BaCu2O4 (space group Pnma) by r2SCAN meta-GGA -> mass per unit volume 4.97 g cm⁻³, E_hull (compound itself excluded from the hull) 33 meV atom⁻¹, cohesive energy of the solid 4.44 eV per atom
NaIr2B2 (space group I4/mmm) by r2SCAN meta-GGA -> mass per unit volume 9.12 g cm⁻³, cohesive energy of the solid 5.85 eV per atom, DOS(EF) 0.254 per eV per atom
NbPd3 (space group Pmmn) by r2SCAN meta-GGA -> mass per unit volume 11.19 g cm⁻³, E_hull (compound itself excluded from the hull) -41 meV atom⁻¹, cohesive energy of the solid 5.12 eV per atom, DOS(EF) 0.53 per eV per atom
Ni3ZnC (space group Pm-3m) by r2SCAN meta-GGA -> mass per unit volume 8.10 g cm⁻³, E_hull (compound itself excluded from the hull) 108 meV atom⁻¹, cohesive energy of the solid 4.65 eV per atom, DOS(EF) 0.89 per eV per atom
LuMo(PO4)3 (space group R-3) by r2SCAN meta-GGA -> mass per unit volume 3.66 g cm⁻³, E_hull (compound itself excluded from the hull) 21 meV atom⁻¹, cohesive energy of the solid 5.74 eV per atom
Sb7Te (space group P3m1) by DFT-LDA -> mass per unit volume 6.75 g cm⁻³, E_hull (compound itself excluded from the hull) 119 meV atom⁻¹, DOS(EF) 0.33 per eV per atom
W(AsO3)(AsO4) (space group P213) by r2SCAN+U -> mass per unit volume 5.14 g cm⁻³, E_hull (compound itself excluded from the hull) 95 meV atom⁻¹
MoAu2B4 (space group P-3m1) by r2SCAN meta-GGA -> mass per unit volume 11.42 g cm⁻³, cohesive energy of the solid 5.21 eV per atom, DOS(EF) 0.169 per eV per atom
MgPtAu3ScO6 (space group P6322) by r2SCAN meta-GGA -> mass per unit volume 10.05 g cm⁻³, cohesive energy of the solid 4.75 eV per atom
BeIn15As15S (space group R3m) by HSEsol -> mass per unit volume 5.62 g cm⁻³, E_hull (compound itself excluded from the hull) 46 meV atom⁻¹
rock-salt baria (space group Fm-3m) by r2SCAN+rVV10 -> mass per unit volume 6.06 g cm⁻³, E_hull (compound itself excluded from the hull) -513 meV atom⁻¹, cohesive energy of the solid 5.37 eV per atom; vs lab value: density = 6.02 g/cm³ (halite type), cohesive energy = 983 kJ/mol (298.15 K, enthalpy of atomisation at 298 K)
RbV3O8 (space group P21/m) by r2SCAN meta-GGA -> mass per unit volume 3.66 g cm⁻³, E_hull (compound itself excluded from the hull) -8 meV atom⁻¹, cohesive energy of the solid 5.65 eV per atom
Y2CuSi (space group R3m) by r2SCAN+rVV10 -> mass per unit volume 4.69 g cm⁻³, E_hull (compound itself excluded from the hull) 121 meV atom⁻¹, cohesive energy of the solid 4.91 eV per atom, DOS(EF) 0.51 per eV per atom
Ca2CdZnAs2S (space group R3m) by r2SCAN+rVV10 -> mass per unit volume 4.63 g cm⁻³, E_hull (compound itself excluded from the hull) 42 meV atom⁻¹, cohesive energy of the solid 3.60 eV per atom
AuGaTe2 (space group I-42d) by r2SCAN+rVV10 -> mass per unit volume 7.30 g cm⁻³, E_hull (compound itself excluded from the hull) 32 meV atom⁻¹, cohesive energy of the solid 3.16 eV per atom
CsScZr2N4 (space group R-3m) by r2SCAN meta-GGA -> mass per unit volume 5.94 g cm⁻³, E_hull (compound itself excluded from the hull) 16 meV atom⁻¹, cohesive energy of the solid 6.01 eV per atom